First-principles data

| crystal | system | functional | remark | overall reaction energy per atom removed [eV] |
|---|---|---|---|---|
| β-ZrF$_{4}$(100) plus one ZrF$_{4}$ formula unit | reaction Zr* + 4 F* + 3 Hacnac(g) → ZrF(acnac)3(g) + 3 HF(g) (acnac = 4-iminopent-2-en-2-olate) at the added Zr atom (originally bonded to 6 F), 1.54 nm² supercell | RPBE//r²SCAN+rVV10 | r2SCAN+rVV10 missed its lab check on which materials etch | 1.46 |